Simulation summary

MgCdTe2 (space group R3m), (11-20) surface, 11.4 Å film; HSE06@PBE; VBM depth below vacuum: 5.95 eV
wurtzite InN (space group P63mc), (10-10) surface, 6.1 Å film; PBEsol; VBM depth below vacuum: 5.24 eV
trigonal ZrSSe (space group No. 164), two-dimensional structure, 2L; LDA; VBM depth below vacuum: 5.91 eV
B3 zinc monoxide(110) slab, thickness t = 9.7 Å; PBEsol; VBM depth below vacuum: 6.03 eV [measured: ZnO (P63mc): ionisation energy 7.7 eV (hole-blocking layer, quoted as HOMO level)]
2H-SnS2 (space group P-3m1), sheet, 2 layers; PBE0@PBE; VBM depth below vacuum: 7.66 eV [measured: SnS2 (P-3m1): ionisation energy 6.44 eV (single crystal, 300 K, slight surface contamination, possible band bending, XPS)]
cotunnite (plumbous chloride), (010) facet, thickness t = 4.5 Å; PBEsol; VBM depth below vacuum: 7.16 eV
GaSe, sheet; PBEsol; VBM depth below vacuum: 5.85 eV
rhombohedral InBP2(11-20) slab (space group No. 160), thickness t = 3.6 Å; PBEsol; VBM depth below vacuum: 5.40 eV